[transition-state theory on optB88-vdW//r²SCAN+rVV10] methylated amorphous SiO₂ as a model for SiOCH, with 2.8 Si–CH₃ nm⁻² and 1.4 OH nm⁻², 1-octanethiol adsorbed, 2.90 nm² supercell (remark: not checked against measurements; one patch of a glass that a learned potential made; the slab may have a lower form): Arrhenius activation energy E_a,des for desorption of the intact molecule, T = 250 °C = 1.03 eV, log10 of the rate coefficient for molecular desorption in s⁻¹ at 150 °C = 6.5, log10 of the rate coefficient for molecular desorption in s⁻¹ at 250 °C = 8.8, log10 of the rate coefficient for molecular desorption in s⁻¹ at 350 °C = 10.4, log10 of the rate coefficient for molecular desorption in s⁻¹ at 450 °C = 11.5